Computed values

We ran HSE06 on r2SCAN geometries on an In atom (bonded to 6 O at 2.06 to 2.34 Å) in low-density a-InGaZnO4 (ρ = 5.24 g/cm³) (quenched sample no. 3, free of defects) (remark: such values missed their lab check, which had only other elements; a learned potential made the glass; the sign means little, as η is near 1) and found that its ¹¹⁵In C_Q is 249 MHz. When an In atom (bonded to 6 O at 2.12 to 2.34 Å) in amorphous 2:2:1 indium-gallium-zinc oxide (quenched sample no. 6, free of defects) is calculated with DFT-r2SCAN (remark: such values missed their lab check, which had only other elements; a learned potential made the glass), the ¹¹⁵In C_Q is -137 MHz and the asymmetry parameter of the nuclear quadrupole interaction is 0.70. We ran r2SCAN with semicore states on an In atom (bonded to 5 O at 2.09 to 2.24 Å) in amorphous 3:1:1 indium-gallium-zinc oxide (quenched sample no. 2, free of defects) (remark: such values missed their lab check, which had only other elements; a learned potential made the glass) and found that its ¹¹⁵In C_Q is 292 MHz. When an In atom (with a share of the trapped electrons; neighbours O at 2.16, 2.24, 2.26 and 2.28 Å; nearest metal In at 2.76 Å; 5.26 Å from the defect) at interstitial H (charge -1; as a hydroxyl; nearest metals Zn at 2.5 Å, In at 2.6 Å, In at 2.6 Å, In at 3.0 Å and In at 3.3 Å) in amorphous 10:1:1 indium-gallium-zinc oxide is calculated with DFT-r2SCAN (remark: such values missed their lab check, which had only other elements; a learned potential made the glass; it may ionize in a larger cell; metals trap two of the electrons, and in HSE06 such forms are almost never as stable as charge +1; the sign means little, as η is near 1), the ¹¹⁵In C_Q is -302 MHz and the asymmetry parameter of the nuclear quadrupole interaction is 0.92. When an In atom (bonded to 6 O at 2.07 to 2.63 Å) in amorphous 5:1:6 indium-gallium-zinc oxide (quenched sample no. 3, free of defects) is calculated with DFT-r2SCAN (remark: such values missed their lab check, which had only other elements; a learned potential made the glass), the ¹¹⁵In C_Q is -315 MHz and the asymmetry parameter of the nuclear quadrupole interaction is 0.76. When an In atom (bonded to 6 O at 2.14 to 2.28 Å) in amorphous In-Ga mixed oxide with a molar In-to-Ga ratio of 3:1 (quenched sample no. 3, free of defects) is calculated with r2SCAN with semicore states (remark: such values missed their lab check, which had only other elements; a learned potential made the glass), the ¹¹⁵In C_Q is 224 MHz. When an In atom (with a share of the trapped electrons; neighbours O at 2.16, 2.19, 2.24, 2.28 and 2.36 Å; nearest metal In at 3.07 Å; 1.8 Å from the defect) at an O vacancy (charge 0; the missing O was bonded to 4 In; nearest metals In at 1.6 Å, In at 1.8 Å, In at 2.4 Å, In at 2.5 Å and In at 3.7 Å) in amorphous In2O3 is calculated with LAK on r2SCAN geometries (remark: such values missed their lab check, which had only other elements; a learned potential made the glass), the ¹¹⁵In C_Q is 141 MHz and the asymmetry parameter of the nuclear quadrupole interaction is 0.75. We ran HSE06 on r2SCAN geometries on an In atom (bonded to 5 O and 1 H; to 5 O without the defect; 2.12 Å from the defect) at interstitial H (charge -1; as H on metal; nearest metals In at 1.8 Å, In at 2.1 Å, Zn at 2.2 Å, Zn at 2.8 Å and Ga at 3.0 Å) in amorphous 4:1:1 indium-gallium-zinc oxide (remark: such values missed their lab check, which had only other elements; a learned potential made the glass; the structure isn't a minimum in HSE06; usually not the lowest form at this charge) and found that its ¹¹⁵In C_Q is -249 MHz.